With HSE06, we obtain for substitutional C on the N site paired with substitutional C on the N site in hexagonal BN (at the measured lattice, charge +1, spin 1/2, about C2v symmetry, nucleus: B with 2 N at 1.42 to 1.44 Å and 1 C at 1.54 Å, 1.54 Å from the atom with the most spin, mean of 2 alike) (remark: in a test radical the isotropic part was over 25% off the all-electron value) an isotropic component of the boron-11 hyperfine interaction of -11.8 MHz and a ¹¹B anisotropic hyperfine constant b (A∥ = a + 2b) of 0.64 MHz.